Calculated properties

With PET-OMat-S+D3(BJ) (machine-learned potential), we obtain for Ga₅P₂Sb₃ [I4̄m2] a lowest ω_opt(Γ) (< 0 if imaginary) of 45.01 1/cm.